Relaxed structures from a DFT study of interstitial Mn in Al7BN8 (Cm)

They can include metastable forms and reference structures, such as a clean host or a free molecule. Learned potentials proposed many of the starting structures, and made any amorphous part.

A periodic cell (Al42B6MnN48, charge +3, atomic moments summing to 1.9 μB), relaxed in r2SCAN with forces of up to 0.30 eV/Å left:
97
Lattice="9.7657 0 0.0055 4.8829 -9.1373 0.0027 -0.0177 0 -10.5579" pbc="T T T"
N 8.007 -9.135 -10.543
Al 4.98 -6.097 -10.518
N 12.866 -6.11 -10.453
Al 9.875 -3.052 -10.544
Al 7.338 -7.651 -9.683
Al 12.237 -7.665 -9.671
N 10.362 -7.591 -9.651
Al 7.338 -4.56 -9.669
Al 7.359 -1.614 -9.706
Al 2.482 -1.483 -9.668
N 5.467 -7.656 -9.647
Al 2.453 -4.59 -9.639
N 10.345 -4.604 -9.623
N 5.456 -4.543 -9.627
N 5.484 -1.542 -9.641
N 10.372 -1.508 -9.644
Al 9.735 -7.645 -7.951
N 12.831 -7.925 -7.868
Al 4.958 -7.678 -7.878
Al 4.949 -4.574 -7.857
Al 9.752 -4.501 -7.892
N 7.955 -1.896 -7.88
Al 9.866 -1.572 -7.887
Al 4.932 -1.521 -7.887
N 7.88 -7.745 -7.805
N 3.003 -4.592 -7.755
N 7.867 -4.515 -7.794
N 3.042 -1.348 -7.793
Al 7.431 -0.432 -7.063
N 10.474 -9.081 -6.983
N 5.469 -6.127 -7.015
Al 7.319 -6.128 -6.987
N 10.612 -6.011 -6.957
B 7.322 -3.147 -7.025
N 10.415 -3.061 -6.977
N 5.683 -3.038 -7.012
N 0.822 -0.035 -7.019
B 2.441 -0.007 -7
Al 2.478 -2.928 -6.946
B 12.093 -5.509 -6.794
Mn 11.741 -7.525 -6.369
N 7.839 -9.116 -5.394
N 12.701 -5.998 -5.431
N 7.836 -3.043 -5.408
Al 5.01 -9.122 -5.278
N 12.829 -9.076 -5.318
Al 4.886 -6.06 -5.289
N 7.953 -6.093 -5.254
Al 9.732 -3.021 -5.266
Al 4.829 -0.017 -5.256
Al 9.781 -6.013 -5.172
N 3.105 -3.018 -5.23
Al 4.984 -3.036 -5.249
N 10.475 -7.601 -4.456
N 5.405 -7.571 -4.351
Al 7.313 -7.58 -4.356
N 5.457 -4.582 -4.355
Al 7.336 -4.588 -4.352
N 5.474 -1.482 -4.361
N 10.333 -1.518 -4.359
N 10.348 -4.507 -4.326
Al 2.447 -4.445 -4.27
Al 2.459 -1.528 -4.339
Al 7.34 -1.507 -4.346
Al 12.352 -7.676 -4.132
Al 9.832 -7.601 -2.58
N 7.925 -7.512 -2.562
Al 4.945 -4.553 -2.561
Al 4.933 -1.54 -2.572
Al 9.83 -1.506 -2.567
Al 4.984 -7.613 -2.526
N 7.898 -4.704 -2.526
Al 9.808 -4.565 -2.545
N 3.032 -4.449 -2.481
N 3.022 -1.661 -2.515
N 7.911 -1.388 -2.536
N 12.836 -7.733 -2.402
N 10.59 -9.13 -1.761
N 5.706 -6.077 -1.721
B 7.323 -6.056 -1.707
N 10.422 -6.093 -1.726
Al 7.369 -3.054 -1.717
B 2.441 -3.035 -1.7
N 5.534 -3.038 -1.714
N 10.583 -3.041 -1.732
N 0.669 -0.003 -1.718
Al 2.504 -0.009 -1.71
B 7.335 -0.04 -1.687
Al 12.26 -6.071 -1.63
N 7.854 -6.1 -0.138
N 2.97 -3.05 -0.108
N 7.855 -0.056 -0.144
Al 9.747 -6.094 -0.012
N 8.022 -3.089 -0.008
Al 4.867 -3.05 -0.002
Al 5.007 -0.006 -0.005
Al 9.761 -0.019 -0.007

A periodic cell (Al42B6MnN48, charge +3, atomic moments summing to 3.7 μB), relaxed in r2SCAN with forces of up to 0.26 eV/Å left:
97
Lattice="9.7657 0 0.0055 4.8829 -9.1373 0.0027 -0.0177 0 -10.5579" pbc="T T T"
N 7.994 -3.082 -10.552
Al 4.841 -3.041 -10.554
N 8.003 -9.124 -10.537
Al 4.966 -6.087 -10.514
Al 9.864 -3.04 -10.539
N 12.852 -6.103 -10.447
Al 12.235 -7.665 -9.663
Al 7.32 -7.642 -9.686
Al 7.324 -4.553 -9.663
Al 7.353 -1.605 -9.689
Al 2.479 -1.471 -9.662
N 5.458 -7.646 -9.646
N 10.355 -7.582 -9.647
Al 2.436 -4.575 -9.647
N 10.332 -4.587 -9.619
N 5.444 -4.533 -9.623
N 5.477 -1.532 -9.633
N 10.367 -1.496 -9.638
Al 9.688 -7.616 -7.97
N 12.858 -7.964 -7.887
Al 4.961 -7.671 -7.873
Al 4.945 -4.555 -7.852
Al 9.725 -4.458 -7.889
N 7.947 -1.893 -7.864
Al 9.863 -1.551 -7.882
Al 4.942 -1.505 -7.878
N 7.856 -7.732 -7.802
N 2.991 -4.548 -7.765
N 7.846 -4.501 -7.792
N 3.05 -1.321 -7.787
B 7.314 -9.13 -6.99
N 10.489 -9.039 -6.969
N 5.46 -6.111 -7.017
Al 7.307 -6.112 -6.978
N 10.561 -5.928 -6.973
B 7.317 -3.142 -7.018
N 5.678 -3.022 -7.002
N 10.412 -3.027 -6.968
Al 7.487 -0.425 -7.015
N 0.821 -0.025 -7.003
Al 2.473 -2.888 -6.938
B 12.064 -5.429 -6.818
Mn 11.695 -7.504 -6.414
N 12.691 -5.992 -5.488
N 7.837 -9.115 -5.385
N 7.835 -3.061 -5.397
Al 4.87 -6.064 -5.293
Al 9.732 -3.02 -5.255
Al 0.133 -0.001 -5.253
N 7.985 -0.023 -5.253
N 7.945 -6.094 -5.247
Al 9.772 -6.003 -5.172
N 3.104 -3.015 -5.226
Al 4.981 -3.035 -5.242
Al 4.822 -0.012 -5.237
N 10.46 -7.601 -4.437
N 5.446 -4.586 -4.353
N 5.476 -1.483 -4.354
N 5.403 -7.568 -4.349
Al 7.307 -7.578 -4.348
Al 7.327 -4.594 -4.343
N 10.349 -4.508 -4.318
Al 2.446 -4.445 -4.266
Al 2.463 -1.53 -4.323
Al 7.35 -1.541 -4.32
N 10.353 -1.531 -4.34
Al 12.328 -7.764 -4.118
Al 9.823 -7.592 -2.572
Al 4.938 -4.554 -2.557
Al 4.932 -1.538 -2.564
Al 9.828 -1.506 -2.558
Al 4.976 -7.609 -2.526
N 7.915 -7.501 -2.549
N 7.893 -4.704 -2.519
Al 9.805 -4.561 -2.54
N 3.027 -4.449 -2.477
N 3.023 -1.654 -2.503
N 7.908 -1.4 -2.511
N 12.831 -7.737 -2.394
N 10.583 -9.128 -1.756
N 5.545 -9.136 -1.711
N 5.697 -6.075 -1.715
B 7.318 -6.062 -1.704
N 10.415 -6.088 -1.717
Al 7.362 -3.058 -1.702
B 2.434 -3.027 -1.692
N 5.527 -3.04 -1.708
N 10.578 -3.037 -1.722
Al 2.496 -0.003 -1.703
B 7.331 -0.046 -1.673
Al 12.253 -6.075 -1.63
N 7.847 -6.093 -0.128
N 2.963 -3.038 -0.105
N 7.848 -0.054 -0.138
Al 9.886 -9.136 0.001
Al 9.741 -6.079 -0.006
Al 9.753 -0.009 -0.004

A periodic cell (Al42B6MnN48, charge +1, atomic moments summing to 3.7 μB), relaxed in r2SCAN with forces of up to 0.37 eV/Å left:
97
Lattice="9.7657 0 0.0055 4.8829 -9.1373 0.0027 -0.0177 0 -10.5579" pbc="T T T"
Al 4.862 -9.128 -10.54
Al 9.877 -9.127 -10.517
Al 5.011 -6.096 -10.535
N 12.913 -6.091 -10.522
N 8 -3.062 -10.459
Al 4.877 -3.031 -10.533
Al 9.888 -3.046 -10.516
N 3.123 -0.025 -10.542
Al 7.383 -7.667 -9.668
Al 7.386 -4.663 -9.732
Al 2.525 -4.587 -9.667
N 10.445 -4.589 -9.687
N 5.5 -7.631 -9.619
N 10.361 -7.575 -9.621
Al 12.243 -7.56 -9.628
N 5.504 -4.54 -9.618
Al 2.464 -1.503 -9.647
N 5.474 -1.534 -9.596
Al 7.35 -1.535 -9.614
N 10.345 -1.492 -9.614
N 8.165 -5.231 -8.165
Al 4.934 -7.609 -7.859
Al 9.826 -7.619 -7.855
Al 9.919 -4.69 -7.93
Al 4.922 -4.573 -7.866
N 7.928 -8.014 -7.829
N 12.811 -7.428 -7.777
N 3.036 -4.685 -7.785
N 2.975 -1.474 -7.784
N 7.896 -1.456 -7.751
Al 9.822 -1.53 -7.838
Al 4.872 -1.444 -7.848
N 10.407 -9.11 -6.958
Al 7.392 -6.52 -7.02
N 5.578 -6.083 -6.98
N 10.648 -6.126 -6.979
B 12.239 -6.094 -6.966
Al 2.439 -3.085 -6.966
N 10.331 -3.106 -7.01
B 2.441 -0.107 -7.02
N 0.797 -0.012 -6.997
Al 12.237 -8.985 -6.92
N 5.675 -2.911 -6.937
B 7.208 -2.416 -6.793
Mn 7.331 -4.275 -6.748
N 12.761 -6.062 -5.363
N 2.965 -0.006 -5.386
N 7.988 -6.063 -5.288
Al 9.898 -6.072 -5.253
Al 9.758 -3.007 -5.255
N 7.83 -2.885 -5.309
Al 4.993 -9.115 -5.234
Al 9.742 -9.108 -5.244
N 12.88 -9.079 -5.202
Al 4.881 -6.074 -5.25
N 3.081 -3.035 -5.238
Al 4.939 -2.991 -5.177
N 5.498 -7.568 -4.344
Al 7.37 -7.59 -4.343
N 10.366 -7.608 -4.335
Al 12.25 -7.594 -4.315
N 5.495 -4.556 -4.344
Al 2.468 -4.524 -4.34
N 10.34 -4.519 -4.346
Al 2.472 -1.538 -4.34
N 5.468 -1.455 -4.303
N 10.363 -1.521 -4.334
Al 7.363 -4.59 -4.239
Al 7.342 -1.383 -4.249
Al 4.946 -7.615 -2.564
Al 9.836 -7.593 -2.557
Al 9.847 -4.564 -2.551
Al 4.943 -4.544 -2.551
N 12.8 -7.728 -2.486
N 7.919 -7.499 -2.539
N 7.934 -4.675 -2.479
N 3.031 -4.431 -2.51
N 3.026 -1.65 -2.508
Al 4.935 -1.516 -2.529
Al 9.837 -1.495 -2.548
N 7.921 -1.369 -2.448
N 5.541 -9.119 -1.697
N 10.589 -9.122 -1.705
B 12.22 -9.12 -1.67
N 5.703 -6.083 -1.741
B 7.344 -6.132 -1.722
N 10.435 -6.082 -1.712
Al 12.27 -6.08 -1.679
B 2.456 -3.031 -1.705
N 5.549 -3.034 -1.69
N 10.587 -3.027 -1.719
Al 2.496 -0.001 -1.7
Al 7.389 -3.028 -1.649
N 7.865 -6.155 -0.229
N 12.744 -9.124 -0.079
N 3.004 -3.033 -0.12
Al 9.766 -6.084 0.001

A periodic cell (Al42B6MnN48, charge -1, atomic moments summing to 2.1 μB), relaxed in r2SCAN with forces of up to 0.20 eV/Å left:
97
Lattice="9.7657 0 0.0055 4.8829 -9.1373 0.0027 -0.0177 0 -10.5579" pbc="T T T"
Al 4.909 -3.045 -10.551
N 8.042 -9.121 -10.548
Al 9.902 -9.112 -10.528
Al 5.02 -6.116 -10.532
N 12.926 -6.109 -10.546
Al 7.379 -4.59 -9.763
Al 7.379 -1.503 -9.761
Al 2.573 -4.593 -9.682
N 10.495 -4.59 -9.718
Al 2.574 -1.5 -9.681
N 10.497 -1.502 -9.719
N 5.508 -7.652 -9.623
Al 7.397 -7.649 -9.63
N 10.392 -7.576 -9.62
Al 12.28 -7.581 -9.628
N 5.49 -4.553 -9.63
N 5.489 -1.537 -9.629
N 8.186 -4.984 -8.164
N 8.188 -1.106 -8.163
Al 9.984 -4.667 -7.946
Al 9.985 -1.424 -7.946
N 7.937 -7.832 -7.773
Al 4.96 -7.598 -7.85
Al 9.843 -7.631 -7.846
N 12.819 -7.399 -7.77
N 3.038 -4.666 -7.809
Al 4.963 -4.57 -7.822
Mn 7.943 -3.045 -7.845
Al 4.964 -1.521 -7.821
N 3.039 -1.428 -7.808
N 5.767 -9.102 -6.994
B 7.369 -9.128 -6.992
Al 12.301 -9.079 -7.012
Al 7.418 -6.151 -7.017
N 5.571 -6.085 -6.99
N 10.648 -6.125 -6.992
B 12.25 -6.102 -6.99
Al 2.483 -3.047 -6.976
N 10.363 -3.046 -7.03
N 5.572 -0.006 -6.989
N 5.521 -3.044 -6.831
B 7.044 -3.044 -6.316
N 12.764 -6.079 -5.386
N 2.999 -0.015 -5.392
N 12.892 -9.136 -5.258
Al 4.885 -6.089 -5.278
N 8.008 -6.093 -5.262
Al 9.886 -6.091 -5.268
Al 9.68 -3.046 -5.276
Al 0.122 0 -5.272
Al 4.886 -0.002 -5.278
N 3.039 -3.046 -5.216
Al 4.877 -3.046 -5.118
N 7.777 -3.046 -4.967
N 5.505 -7.593 -4.367
Al 7.385 -7.605 -4.385
N 10.388 -7.635 -4.365
Al 12.267 -7.625 -4.382
Al 2.458 -4.553 -4.355
N 10.352 -4.548 -4.367
Al 2.457 -1.539 -4.355
N 10.351 -1.543 -4.366
Al 7.327 -4.681 -4.261
N 5.449 -4.617 -4.305
N 5.448 -1.475 -4.305
Al 7.327 -1.41 -4.261
N 12.812 -7.716 -2.554
Al 4.959 -7.621 -2.59
Al 9.842 -7.607 -2.588
N 7.93 -7.515 -2.557
Al 9.838 -4.592 -2.581
Al 9.839 -1.499 -2.58
N 7.924 -4.754 -2.483
Al 4.94 -4.573 -2.537
N 3.033 -4.444 -2.518
N 3.031 -1.651 -2.518
Al 4.939 -1.518 -2.536
N 7.925 -1.339 -2.482
N 10.609 -3.045 -1.774
N 5.554 -9.125 -1.726
Al 7.391 -9.132 -1.703
N 10.593 -9.121 -1.728
B 12.25 -9.109 -1.717
N 5.711 -6.106 -1.732
B 7.368 -6.122 -1.719
N 10.438 -6.102 -1.724
Al 12.275 -6.099 -1.7
B 2.473 -3.048 -1.738
N 5.569 -3.045 -1.716
Al 7.413 -3.046 -1.749
N 12.757 -9.088 -0.201
N 7.875 -6.143 -0.204
N 3.051 -3.047 -0.157
Al 9.782 -6.083 0.003
N 8.092 -3.046 -0.045
Al 9.969 -3.046 -0.007
Al 0.015 -0.009 -0.002

A periodic cell (Al42B6MnN48, charge -3), relaxed in r2SCAN with forces of up to 0.35 eV/Å left:
97
Lattice="9.7657 0 0.0055 4.8829 -9.1373 0.0027 -0.0177 0 -10.5579" pbc="T T T"
Al 4.891 -9.127 -10.532
N 8.02 -9.074 -10.521
Al 9.877 -9.085 -10.511
Al 9.921 -3.05 -10.453
Al 9.671 -6.017 -10.42
Al 7.278 -4.657 -9.792
Al 2.641 -4.584 -9.655
N 5.388 -4.571 -9.725
N 10.595 -4.572 -9.708
Al 7.358 -1.509 -9.722
N 10.473 -1.468 -9.679
N 5.521 -7.628 -9.624
N 10.373 -7.569 -9.604
Al 12.247 -7.565 -9.616
Al 7.427 -7.541 -9.569
Al 2.551 -1.461 -9.642
N 5.476 -1.521 -9.641
N 8.36 -5.487 -8.519
Mn 7.918 -3.385 -8.07
N 8.053 -1.28 -8.057
Al 5.11 -4.526 -7.852
Al 9.917 -4.52 -7.946
Al 9.87 -1.583 -7.912
Al 4.991 -7.614 -7.847
Al 9.768 -7.519 -7.84
N 12.836 -7.41 -7.779
N 3.133 -4.667 -7.786
Al 4.996 -1.476 -7.818
N 3.084 -1.433 -7.798
N 7.883 -7.89 -7.705
Al 7.436 -6.029 -7.053
N 10.438 -9.068 -6.986
Al 12.287 -9.065 -7.02
N 5.58 -6.092 -6.996
B 12.265 -6.06 -7.002
N 10.676 -6.045 -6.992
N 0.833 -0.035 -7.014
B 2.464 -0.031 -7.002
Al 2.577 -3.052 -6.946
N 10.53 -3.011 -6.903
N 5.592 -2.982 -6.835
B 7.149 -3.306 -6.45
N 12.779 -6.067 -5.364
N 2.989 -0.039 -5.369
Al 9.763 -9.113 -5.276
N 12.884 -9.126 -5.255
Al 4.896 -6.079 -5.296
N 8.034 -6.095 -5.273
Al 9.911 -6.061 -5.273
Al 9.717 -3.054 -5.269
Al 0.117 -0.018 -5.285
N 3.112 -3.04 -5.169
Al 4.945 -3.018 -5.129
N 7.802 -3.017 -5.066
N 5.497 -7.598 -4.387
Al 7.38 -7.606 -4.423
Al 12.262 -7.615 -4.38
N 10.386 -7.611 -4.348
Al 7.36 -4.652 -4.311
N 5.479 -4.604 -4.323
Al 2.476 -4.539 -4.336
N 10.371 -4.542 -4.32
Al 2.458 -1.546 -4.335
N 10.348 -1.538 -4.324
N 5.473 -1.444 -4.299
Al 7.347 -1.417 -4.273
Al 4.936 -7.625 -2.614
Al 9.825 -7.573 -2.567
N 7.911 -7.514 -2.597
Al 4.934 -4.561 -2.558
N 12.79 -7.714 -2.541
N 7.917 -4.713 -2.526
Al 9.833 -4.578 -2.539
N 3.026 -4.437 -2.494
N 3.023 -1.624 -2.494
Al 4.934 -1.493 -2.54
Al 9.836 -1.499 -2.544
N 7.92 -1.342 -2.475
N 5.675 -6.108 -1.79
B 7.338 -6.134 -1.787
N 5.541 -9.107 -1.714
Al 7.381 -9.098 -1.68
N 10.582 -9.104 -1.715
B 12.237 -9.102 -1.697
N 10.395 -6.086 -1.658
Al 12.231 -6.087 -1.674
B 2.453 -3.021 -1.686
N 5.559 -3.028 -1.737
Al 7.405 -3.044 -1.731
N 10.589 -3.028 -1.712
N 7.805 -6.138 -0.336
N 12.758 -9.092 -0.168
N 3.046 -2.999 -0.152
Al 5.01 -6.144 -0.022
N 12.93 -6.127 0.008
N 8.053 -3.056 -0.011
Al 4.907 -3.018 -0.016

A periodic cell (Al42B6MnN48, charge -3, atomic moments summing to 2.2 μB), relaxed in r2SCAN with forces of up to 0.16 eV/Å left:
97
Lattice="9.7657 0 0.0055 4.8829 -9.1373 0.0027 -0.0177 0 -10.5579" pbc="T T T"
Al 4.88 -9.134 -10.54
N 8.02 -9.092 -10.529
Al 9.877 -9.093 -10.523
Al 4.999 -6.126 -10.549
N 12.912 -6.118 -10.545
Al 9.729 -6.05 -10.517
Al 9.907 -3.04 -10.484
Al 7.322 -4.595 -9.852
Al 2.591 -4.586 -9.675
N 5.436 -4.558 -9.672
N 10.543 -4.589 -9.733
N 5.471 -1.516 -9.654
Al 7.354 -1.528 -9.748
N 10.48 -1.47 -9.692
N 5.501 -7.637 -9.628
Al 7.392 -7.597 -9.582
N 10.359 -7.56 -9.611
Al 12.246 -7.572 -9.619
Al 2.556 -1.473 -9.647
N 8.224 -5.13 -8.345
N 8.061 -1.226 -8.069
Al 9.956 -4.524 -7.958
Mn 7.9 -3.212 -7.987
Al 9.882 -1.578 -7.922
Al 4.987 -7.619 -7.845
Al 9.766 -7.56 -7.827
N 12.821 -7.404 -7.79
N 3.055 -4.671 -7.806
Al 4.968 -4.561 -7.834
Al 4.998 -1.502 -7.831
N 3.078 -1.424 -7.809
N 7.889 -7.826 -7.745
B 7.353 -9.114 -7.021
N 10.435 -9.093 -6.988
Al 12.281 -9.047 -7.019
N 5.522 -6.098 -6.994
N 10.646 -6.066 -7.006
B 12.236 -6.075 -7.015
N 0.847 -0.024 -7.019
Al 7.362 -5.808 -6.888
Al 2.564 -3.033 -6.944
N 5.559 -3.034 -6.889
N 10.509 -3.032 -6.894
B 7.107 -3.596 -6.292
N 12.76 -6.073 -5.374
N 2.996 -0.036 -5.379
Al 9.767 -9.126 -5.278
N 12.904 -9.112 -5.271
Al 4.878 -6.086 -5.28
Al 9.935 -6.083 -5.26
Al 0.136 -0.018 -5.285
N 8.095 -6.168 -5.211
Al 4.961 -3.052 -5.159
N 3.116 -3.042 -5.18
Al 9.756 -3.04 -5.225
N 7.886 -2.982 -5.011
N 5.507 -7.601 -4.378
Al 7.392 -7.623 -4.395
N 10.418 -7.64 -4.354
Al 12.282 -7.623 -4.374
Al 7.331 -4.66 -4.407
N 5.426 -4.625 -4.285
N 10.401 -4.551 -4.323
Al 2.499 -4.541 -4.332
Al 2.484 -1.544 -4.34
N 5.483 -1.468 -4.323
N 10.384 -1.524 -4.315
Al 7.362 -1.403 -4.296
Al 4.959 -7.621 -2.603
Al 9.837 -7.596 -2.591
N 7.926 -7.533 -2.563
Al 9.823 -4.585 -2.564
Al 4.951 -1.51 -2.556
N 12.814 -7.706 -2.539
N 7.905 -4.755 -2.547
Al 4.939 -4.571 -2.534
N 3.032 -4.437 -2.482
N 3.042 -1.635 -2.499
Al 9.843 -1.496 -2.548
N 7.924 -1.32 -2.494
B 7.362 -6.125 -1.762
Al 7.405 -3.05 -1.808
N 5.546 -9.112 -1.709
Al 7.385 -9.122 -1.685
N 10.586 -9.112 -1.724
B 12.244 -9.109 -1.71
N 5.692 -6.112 -1.747
N 10.417 -6.1 -1.704
Al 12.253 -6.089 -1.689
B 2.462 -3.038 -1.703
N 5.562 -3.035 -1.73
N 10.597 -3.035 -1.728
N 7.849 -6.139 -0.272
N 12.751 -9.091 -0.176
N 3.044 -3.02 -0.145
N 8.06 -3.04 -0.11
Al 4.916 -3.023 -0.007

A periodic cell (Al42B6MnN48, charge +5, atomic moments summing to 2.1 μB), relaxed in r2SCAN with forces of up to 0.20 eV/Å left:
97
Lattice="9.7657 0 0.0055 4.8829 -9.1373 0.0027 -0.0177 0 -10.5579" pbc="T T T"
Al 4.977 -6.129 -10.542
N 3.075 -0.003 -10.531
N 8.081 -3 -10.399
Al 7.176 -1.414 -9.91
Al 2.649 -1.612 -9.83
Al 12.223 -7.574 -9.659
Al 2.497 -4.644 -9.681
Al 7.286 -4.583 -9.688
N 5.378 -1.562 -9.682
N 5.472 -7.672 -9.607
Al 7.34 -7.656 -9.622
N 10.334 -7.586 -9.62
N 5.444 -4.554 -9.63
N 10.33 -4.559 -9.603
N 10.338 -1.572 -9.562
Mn 8.957 -2.692 -8.557
N 7.941 -1.367 -8.123
N 3.008 -1.789 -8.015
Al 4.916 -7.555 -7.859
Al 4.89 -4.626 -7.874
Al 4.903 -1.591 -7.881
Al 9.843 -7.684 -7.845
N 12.79 -7.497 -7.803
N 2.967 -4.831 -7.81
Al 10.032 -4.735 -7.796
N 7.96 -4.3 -7.782
Al 1.206 -1.322 -7.792
N 7.934 -7.676 -7.72
N 10.341 -2.979 -7.094
Al 12.238 -9.065 -6.961
N 10.603 -6.206 -6.955
B 12.243 -6.179 -6.964
N 5.557 -6.059 -6.992
Al 2.563 -3.251 -6.982
N 5.696 -3.118 -6.976
N 5.519 -0.091 -7.018
N 5.828 -8.927 -6.898
Al 7.38 -6.053 -6.926
B 7.29 -8.604 -6.675
B 7.141 -3.382 -6.705
N 7.885 -9.037 -5.366
N 12.758 -6.115 -5.412
N 7.813 -3.081 -5.401
Al 9.786 -9.132 -5.257
Al 4.884 -6.09 -5.251
N 3.093 -3.049 -5.278
Al 9.725 -3.027 -5.281
N 7.997 -0.024 -5.272
Al 4.969 -9.104 -5.21
N 8.004 -6.06 -5.221
Al 9.878 -6.123 -5.218
Al 4.96 -3.051 -5.193
Al 12.258 -7.648 -4.359
Al 2.485 -4.565 -4.378
N 10.365 -4.535 -4.42
Al 2.482 -1.538 -4.381
N 5.465 -1.502 -4.354
Al 7.329 -1.484 -4.351
N 10.367 -1.536 -4.41
N 5.489 -7.579 -4.32
N 10.384 -7.646 -4.338
Al 7.361 -7.524 -4.266
N 5.488 -4.591 -4.338
Al 7.347 -4.622 -4.276
Al 4.939 -7.632 -2.551
Al 9.841 -7.6 -2.564
Al 4.956 -4.575 -2.567
Al 9.839 -4.602 -2.63
N 3.042 -4.457 -2.567
Al 4.954 -1.532 -2.571
Al 9.829 -1.499 -2.626
N 12.791 -7.752 -2.532
N 7.921 -7.468 -2.468
N 7.932 -4.695 -2.464
N 3.04 -1.655 -2.548
N 7.919 -1.409 -2.527
N 10.604 -3.052 -1.863
B 12.207 -9.086 -1.762
B 2.481 -3.09 -1.839
N 10.58 -9.132 -1.734
N 5.706 -6.102 -1.716
B 7.32 -6.118 -1.692
N 10.421 -6.073 -1.706
Al 12.26 -6.097 -1.722
N 5.574 -3.053 -1.704
Al 7.406 -3.043 -1.725
N 0.648 -0.03 -1.703
Al 2.484 -0.002 -1.723
N 12.738 -9.079 -0.188
N 2.938 -3.135 -0.245
N 7.848 -6.097 -0.076
Al 10.083 -3.093 -0.15
Al 9.84 -9.098 -0.007
Al 14.619 -9.13 0.004
Al 9.735 -6.104 -0.008
N 12.893 -6.112 0.007
Al 4.845 -3.1 -0.046

A periodic cell (Al42B6MnN48, charge +5, atomic moments summing to 3.5 μB), relaxed in r2SCAN with forces of up to 0.18 eV/Å left:
97
Lattice="9.7657 0 0.0055 4.8829 -9.1373 0.0027 -0.0177 0 -10.5579" pbc="T T T"
Al 4.97 -6.135 -10.538
N 3.073 -0.005 -10.54
Al 9.707 -0.018 -10.54
N 8.077 -3.01 -10.416
Al 2.626 -1.611 -9.831
Al 7.203 -1.423 -9.811
Al 12.222 -7.584 -9.651
Al 2.49 -4.642 -9.674
Al 7.284 -4.584 -9.679
N 5.38 -1.567 -9.689
N 5.462 -7.681 -9.615
Al 7.336 -7.663 -9.619
N 10.332 -7.59 -9.627
N 5.437 -4.563 -9.637
N 10.316 -4.552 -9.6
N 10.364 -1.577 -9.59
Mn 8.988 -2.738 -8.587
N 7.927 -1.434 -8.063
N 2.993 -1.787 -8.02
Al 4.899 -7.57 -7.861
Al 4.886 -4.634 -7.872
Al 4.901 -1.602 -7.886
Al 9.841 -7.699 -7.846
N 12.776 -7.508 -7.796
N 2.968 -4.837 -7.816
Al 10.009 -4.758 -7.787
N 7.945 -4.343 -7.783
Al 1.166 -1.327 -7.804
N 7.928 -7.68 -7.726
N 10.346 -3.004 -7.107
Al 12.256 -9.134 -7.001
N 10.6 -6.222 -6.958
B 12.24 -6.198 -6.982
N 5.545 -6.077 -6.997
Al 2.547 -3.255 -6.998
N 5.675 -3.131 -6.987
N 5.513 -0.099 -7.026
N 5.825 -8.931 -6.903
Al 7.37 -6.045 -6.941
B 7.15 -3.343 -6.764
B 7.285 -8.613 -6.689
N 7.878 -9.042 -5.369
N 12.748 -6.124 -5.414
N 7.803 -3.088 -5.414
Al 4.878 -6.096 -5.265
N 3.086 -3.056 -5.288
Al 9.714 -3.03 -5.309
Al 4.902 -0.004 -5.281
N 7.986 -0.03 -5.279
Al 4.957 -9.113 -5.227
N 7.994 -6.071 -5.227
Al 9.87 -6.131 -5.229
Al 4.958 -3.064 -5.218
Al 12.251 -7.66 -4.38
Al 2.477 -4.567 -4.396
N 10.352 -4.541 -4.43
Al 2.475 -1.542 -4.404
N 5.452 -1.513 -4.364
Al 7.324 -1.496 -4.374
N 10.357 -1.543 -4.42
N 10.37 -7.654 -4.341
N 5.475 -7.588 -4.324
Al 7.355 -7.529 -4.282
N 5.477 -4.601 -4.342
Al 7.343 -4.618 -4.3
Al 4.943 -7.631 -2.557
Al 9.839 -7.611 -2.574
Al 4.954 -4.58 -2.575
Al 9.836 -4.601 -2.646
N 3.029 -4.464 -2.578
N 3.025 -1.661 -2.558
Al 4.959 -1.537 -2.582
Al 9.822 -1.506 -2.642
N 12.774 -7.761 -2.536
N 7.904 -7.47 -2.475
N 7.917 -4.702 -2.468
N 7.906 -1.417 -2.537
N 10.601 -3.059 -1.879
B 2.485 -3.09 -1.839
B 12.212 -9.095 -1.743
N 5.697 -6.107 -1.718
B 7.324 -6.109 -1.687
N 10.407 -6.082 -1.715
Al 12.262 -6.093 -1.72
N 5.564 -3.062 -1.716
Al 7.406 -3.037 -1.696
N 0.631 -0.037 -1.707
Al 2.483 -0.001 -1.72
N 5.685 -0.002 -1.743
N 2.936 -3.139 -0.257
N 12.717 -9.099 -0.197
Al 10.081 -3.087 -0.166
N 7.84 -6.102 -0.086
Al 9.844 -9.112 -0.003
Al 9.73 -6.105 -0.001
N 12.88 -6.116 0.006
Al 4.85 -3.099 -0.043
